{"compound": "TiMnPtGa", "space_group": "F-43m", "method": "DFT (r2SCAN)", "mean Bader basin volume (Ti) [Å³]": 9.9, "mean Bader basin volume (Mn) [Å³]": 12.9, "mean Bader basin volume (Pt) [Å³]": 22.3, "mean Bader basin volume (Ga) [Å³]": 13.7}
{"compound": "ordered K0.5Li0.5PuO2", "space_group": "Cmcm", "method": "r2SCAN+U", "quadrupole coupling size (Li) [MHz]": 0.089, "highest NQR line (Li) [MHz]": 0.049}
{"compound": "C2H8Ag2ClN5O3S2", "space_group": "P-1", "method": "hybrid DFT (HSE06)", "calculated band gap [eV]": 3.73}
{"compound": "La2Zn4Ga3Sn", "space_group": "P-4m2", "method": "DFT (r2SCAN)", "reflectance (450 nm) [%]": 58, "reflectance (550 nm) [%]": 58, "reflectance (633 nm) [%]": 59, "reflectance (650 nm) [%]": 59}
{"compound": "LaMn4Sb12", "space_group": "Im-3", "method": "DFT (r2SCAN)", "states at Fermi level with spin-orbit coupling [per eV per atom]": 0.40}
{"compound": "ScMnSi", "space_group": "P4/nmm", "method": "DFT (r2SCAN)", "absorption of a small sphere in water (400 to 700 nm) [μm²/μm³]": 16, "absorption of a small sphere in water (700 to 1350 nm) [μm²/μm³]": 4.9}
{"compound": "MnIrPtAl", "space_group": "I-4m2", "method": "DFT (r2SCAN)", "largest spin moment within a sphere [μB]": 3.86}
{"compound": "BaSb2Xe5F22", "space_group": "Fmmm", "method": "DFT (r2SCAN)", "electron density of states mass [m_e]": 1.4, "effective density of conduction states at 300 K [per cm³]": 4.3e+19, "distance to the next conduction band [eV]": 0.28, "hole mass [m_e]": 4.6, "hole density of states mass [m_e]": 5.5, "effective density of valence states at 300 K [per cm³]": 3.3e+20}